With r²SCAN, we obtain for trigonal HfZr$_2$Fe$_5$Co in P$\bar{3}$m1, no. 164 a largest site-resolved magnetic moment of 2.55 μ_B, a magnetisation μ$_{0M}$ of 0.94 T, a Fermi-level spin polarization magnitude of 11 % and an energy by which FM order is favored over the best competing order of 42 meV per magnetic atom.

Calculations on Ni9Au2O13 in Pm with r²SCAN (remark: the magnetic order is undecided) yield a largest site-resolved magnetic moment of 1.58 μ_B, a magnetisation μ$_{0M}$ of 0.03 T, a Fermi-level spin polarization magnitude of 37 % and an energy by which FM order is favored over the best competing order of -82 meV per magnetic atom.

Calculations on orthorhombic La$_3$BN in Pnma, no. 62 with r²SCAN yield a largest site-resolved magnetic moment of 0.15 μ_B, a magnetisation μ$_{0M}$ of 0.10 T and a Fermi-level spin polarization magnitude of 96 %.

Calculations on cubic Mg$_8$Ni$_{15}$RuIn$_8$ in F$\bar{4}$3m, no. 216 with r²SCAN yield a largest site-resolved magnetic moment of 0.53 μ_B, a magnetisation μ$_{0M}$ of 0.10 T, a Fermi-level spin polarization magnitude of 25 % and an energy by which FM order is favored over the best competing order of 8 meV per magnetic atom.

Calculations on monoclinic NaLa$_2$CoO$_6$ in P2$_1$/c, no. 14 with r²SCAN (remark: the magnetic order is undecided) yield a largest site-resolved magnetic moment of 1.42 μ_B, a magnetisation μ$_{0M}$ of 0.00 T and an energy by which FM order is favored over the best competing order of 0.0 meV per magnetic atom.

With r²SCAN, we obtain for cubic ThFeSn in F$\bar{4}$3m, no. 216 a largest site-resolved magnetic moment of 2.30 μ_B, a magnetisation μ$_{0M}$ of 0.00 T and an energy by which FM order is favored over the best competing order of -120 meV per magnetic atom.

With r²SCAN+U, we obtain for trigonal Li$_2$Ni$_7$O$_8$ in P$\bar{3}$m1, no. 164 (remark: the magnetic order is undecided) a largest site-resolved magnetic moment of 1.67 μ_B, a magnetisation μ$_{0M}$ of 0.15 T and an energy by which FM order is favored over the best competing order of -91 meV per magnetic atom.

With r²SCAN+rVV10, we obtain for orthorhombic Lu$_3$Pd in Pnma, no. 62 (remark: the magnetic order is undecided) a largest site-resolved magnetic moment of 0.05 μ_B, a magnetisation μ$_{0M}$ of 0.06 T, a Fermi-level spin polarization magnitude of 2 % and an energy by which FM order is favored over the best competing order of 4 meV per magnetic atom.

Calculations on rhombohedral CrCo$_7$As$_{24}$ in R$\bar{3}$, no. 148 with r²SCAN (remark: the magnetic order is undecided) yield a largest site-resolved magnetic moment of 2.59 μ_B, a magnetisation μ$_{0M}$ of 0.06 T and an energy by which FM order is favored over the best competing order of -1 meV per magnetic atom.

Calculations on tetragonal HoCoC in P4$_2$/mmc, no. 131 with r²SCAN (remark: 4f moments left out) yield a largest site-resolved magnetic moment of 1.32 μ_B, a magnetisation μ$_{0M}$ of 0.00 T, a Fermi-level spin polarization magnitude of 0.00 % and an energy by which FM order is favored over the best competing order of -63 meV per magnetic atom.

With r²SCAN+U, we obtain for orthorhombic ZnNiSnO$_4$ in Imma, no. 74 a largest site-resolved magnetic moment of 1.69 μ_B, a magnetisation μ$_{0M}$ of 0.00 T and an energy by which FM order is favored over the best competing order of -5 meV per magnetic atom.

Calculations on W4Co15 in P63/m with r²SCAN yield a largest site-resolved magnetic moment of 1.66 μ_B, a magnetisation μ$_{0M}$ of 0.59 T and a Fermi-level spin polarization magnitude of 33 %.

With HSE06, we obtain for triclinic Nd$_3$Cu$_2$Hf(PO$_4$)(SO$_4$)$_3$(TeO$_3$)$_4$ in P1, no. 1 (remark: 4f moments left out; the magnetic order is undecided) a largest site-resolved magnetic moment of 0.78 μ_B, a magnetisation μ$_{0M}$ of 0.00 T and an energy by which FM order is favored over the best competing order of 0.0 meV per magnetic atom.

With r²SCAN+rVV10, we obtain for orthorhombic CsAuUSe$_3$ in Cmcm, no. 63 (remark: the magnetic order is undecided) a largest site-resolved magnetic moment of 2.03 μ_B, a magnetisation μ$_{0M}$ of 0.13 T and an energy by which FM order is favored over the best competing order of 0.0 meV per magnetic atom.

With r²SCAN, we obtain for tetragonal ordered Zr$_2$Se$_{0.5}$S$_{0.5}$ in P4mm, no. 99 (remark: the magnetic order is undecided) a largest site-resolved magnetic moment of 0.28 μ_B, a magnetisation μ$_{0M}$ of 0.00 T, a Fermi-level spin polarization magnitude of 0.00 % and an energy by which FM order is favored over the best competing order of -1 meV per magnetic atom.

Calculations on orthorhombic Zr$_3$AuGa in Pmc2$_1$, no. 26 with r²SCAN yield a largest site-resolved magnetic moment of 0.50 μ_B, a magnetisation μ$_{0M}$ of 0.00 T, a Fermi-level spin polarization magnitude of 0.00 % and an energy by which FM order is favored over the best competing order of -11 meV per magnetic atom.

Calculations on rhombohedral Mg$_2$Mn$_3$O$_8$ in R$\bar{3}$m, no. 166 with r²SCAN+U (remark: the magnetic order is undecided) yield a largest site-resolved magnetic moment of 2.59 μ_B, a magnetisation μ$_{0M}$ of 0.76 T and an energy by which FM order is favored over the best competing order of 0.0 meV per magnetic atom.

Calculations on IrMoO4 in P2/c with r²SCAN+U yield a largest site-resolved magnetic moment of 1.11 μ_B, a magnetisation μ$_{0M}$ of 0.18 T, a Fermi-level spin polarization magnitude of 99 % and an energy by which FM order is favored over the best competing order of 41.7 meV per magnetic atom.

With HSE06, we obtain for orthorhombic Ti$_{16}$Ge$_7$WO$_{48}$ in P222, no. 16 (remark: the magnetic order is undecided) a largest site-resolved magnetic moment of 0.62 μ_B and a magnetisation μ$_{0M}$ of 0.02 T.

With r²SCAN+rVV10, we obtain for Ag16Sn7MoSe8S15Cl in P1 (remark: the magnetic order is undecided) a largest site-resolved magnetic moment of 0.67 μ_B, a magnetisation μ$_{0M}$ of 0.01 T and an energy by which FM order is favored over the best competing order of 0.0 meV per magnetic atom.

With r²SCAN+U, we obtain for orthorhombic V$_9$O$_{23}$ in Pmmn, no. 59 (remark: the magnetic order is undecided) a largest site-resolved magnetic moment of 0.48 μ_B, a magnetisation μ$_{0M}$ of 0.02 T and an energy by which FM order is favored over the best competing order of 0.0 meV per magnetic atom.

Calculations on orthorhombic Bi$_2$Mg$_5$NiO$_9$ in Aem2, no. 39 with r²SCAN+U yield a largest site-resolved magnetic moment of 1.65 μ_B, a magnetisation μ$_{0M}$ of 0.00 T and an energy by which FM order is favored over the best competing order of -78 meV per magnetic atom.

Calculations on Ni2IrPt in R-3m with r²SCAN yield a largest site-resolved magnetic moment of 0.98 μ_B, a magnetisation μ$_{0M}$ of 0.00 T, a Fermi-level spin polarization magnitude of 0.00 % and an energy by which FM order is favored over the best competing order of -4.5 meV per magnetic atom.

Calculations on triclinic ZnFe$_2$(SeO$_4$)$_4$ in P$\bar{1}$, no. 2 with r²SCAN+U (remark: the magnetic order is undecided) yield a largest site-resolved magnetic moment of 4.05 μ_B and an energy by which FM order is favored over the best competing order of -1 meV per magnetic atom.

Calculations on Ba11BiCu6W6O36 in P1 with r²SCAN+U (remark: the magnetic order is undecided) yield a largest site-resolved magnetic moment of 0.64 μ_B, a magnetisation μ$_{0M}$ of 0.07 T, a Fermi-level spin polarization magnitude of 100 % and an energy by which FM order is favored over the best competing order of 2 meV per magnetic atom.

Calculations on monoclinic In$_3$Ti$_8$O$_{17}$ in C2/m, no. 12 with r²SCAN (remark: the magnetic order is undecided) yield a largest site-resolved magnetic moment of 0.05 μ_B, a magnetisation μ$_{0M}$ of 0.03 T and a Fermi-level spin polarization magnitude of 63 %.

Calculations on monoclinic Sr$_3$Fe$_2$MoO$_9$ in C2/m, no. 12 with r²SCAN+U yield a largest site-resolved magnetic moment of 3.90 μ_B, a magnetisation μ$_{0M}$ of 0.00 T and an energy by which FM order is favored over the best competing order of -177 meV per magnetic atom.

With r²SCAN, we obtain for rhombohedral CaFeO$_2$ in R$\bar{3}$m, no. 166 a largest site-resolved magnetic moment of 3.51 μ_B, a magnetisation μ$_{0M}$ of 0.00 T and an energy by which FM order is favored over the best competing order of -1 meV per magnetic atom.

Calculations on TmMg2 in I4/mmm with r²SCAN (remark: 4f moments left out) yield a largest site-resolved magnetic moment of 0.13 μ_B, a magnetisation μ$_{0M}$ of 0.03 T, a Fermi-level spin polarization magnitude of 3 % and an energy by which FM order is favored over the best competing order of 4.3 meV per magnetic atom.

With r²SCAN, we obtain for tetragonal Mn$_9$Pt$_2$B$_8$ in I$\bar{4}$m2, no. 119 a largest site-resolved magnetic moment of 3.94 μ_B, a magnetisation μ$_{0M}$ of 1.00 T, a Fermi-level spin polarization magnitude of 8 % and an energy by which FM order is favored over the best competing order of -20 meV per magnetic atom.

Calculations on triclinic Sr$_3$La$_5$Mn$_4$Ta$_4$O$_{24}$ in P1, no. 1 with r²SCAN yield a largest site-resolved magnetic moment of 4.17 μ_B, a magnetisation μ$_{0M}$ of 0.20 T and an energy by which FM order is favored over the best competing order of -3 meV per magnetic atom.

Calculations on tetragonal Ni(BF$_4$)F in P4/n, no. 85 with r²SCAN+U yield a largest site-resolved magnetic moment of 1.74 μ_B, a magnetisation μ$_{0M}$ of 0.00 T and an energy by which FM order is favored over the best competing order of -26 meV per magnetic atom.